Within WC, the (0001) surface of Re (space group P63/mmc) (4.5 Å film) is found to have a surface energy per unit area of 2.9 J/m2. The neutral Pt self-interstitial in 1T-PtSe₂ (27-atom simulation cell, -2% equibiaxial strain parallel to (0001)) was studied in PBE+D3(BJ), where its largest host-atom relaxation distance equals 0.261 Å.